DFT results

[RPBE] a single Co adatom on two layers of pseudomorphic Ni on Cu(111) (remark: not checked against measurements; the added element's arrangement is assumed): lowest hopping diffusion barrier = 0.113 eV
[r2SCAN+rVV10] S adatom on Ag(100) (remark: this method missed its lab check on barriers): lowest hopping diffusion barrier = 0.831 eV
[PBEsol] single Ir adatom on 3%-biaxially-tensile-strained monolayer WS2 (remark: the same calculation in r2SCAN+rVV10 missed its lab check on barriers): lowest hopping diffusion barrier = 1.538 eV
[RPBE] Cr adatom on Rh(100) (remark: the same calculation in r2SCAN+rVV10 missed its lab check on barriers; functionals disagree on its spin): lowest hopping diffusion barrier = 0.616 eV
[r2SCAN+rVV10] Zr adatom on Ir(111) (remark: this method missed its lab check on barriers): lowest hopping diffusion barrier = 0.404 eV
[PBEsol] single Cl adatom on bare rutile TiO2(110) (remark: the same calculation in r2SCAN+rVV10 missed its lab check on barriers; depends on the slab's thickness): lowest hopping diffusion barrier = 0.369 eV, E_a for hopping along the second-fastest diffusion direction = 0.738 eV
[rev-vdW-DF2] single indium adatom on the (111) surface of TiN with a full monolayer of fluorine where the next nitrogen layer would be (remark: the same calculation in r2SCAN+rVV10 missed its lab check on barriers; an idealized termination): lowest hopping diffusion barrier = 0.056 eV
[PBEsol] In adatom on Ta(100) (remark: the same calculation in r2SCAN+rVV10 missed its lab check on barriers): lowest hopping diffusion barrier = 0.895 eV
[RPBE] Ga adatom on W(110) (remark: the same calculation in r2SCAN+rVV10 missed its lab check on barriers): lowest hopping diffusion barrier = 0.402 eV
[r2SCAN+rVV10] single Mg atom adsorbed on clean NiAl(110) (remark: this method missed its lab check on barriers): lowest hopping diffusion barrier = 0.307 eV, E_a for hopping along the second-fastest diffusion direction = 0.577 eV
[RPBE] Y adatom on Ni(111) (remark: the same calculation in r2SCAN+rVV10 missed its lab check on barriers): lowest hopping diffusion barrier = 0.062 eV
[rev-vdW-DF2] single Si atom adsorbed on clean MgO(100) (remark: the same calculation in r2SCAN+rVV10 missed its lab check on barriers; assumes that the spin changes freely along the path): lowest hopping diffusion barrier = 0.754 eV